Calculated properties

- LiBr2F [P4/mmm, #123]: PET-MAD-S 1.6 (machine-learned potential) (remark: without LO-TO splitting) top optical phonon 287 cm⁻¹